Computed values

At the r2SCAN+rVV10 level, CdBaSbF (102) in P4/nmm (outermost layer CdF, subsurface Sb) shows a surface energy of 0.55 J/m2.
According to r2SCAN+rVV10, the (10-10) surface of Gd6FeBi2 in P-62m (ending in Gd over Bi) has a surface energy of 1.04 J/m2.
At the r²SCAN level, AuLa2 (101) in Pnma (outermost layer La, subsurface Au) shows a surface energy of 0.97 J/m2.
At the r²SCAN level, Mn2Y2B2C (100) in C2/m (outermost layer a half-occupied layer of C, subsurface Y) shows a surface energy of 2.03 J/m2.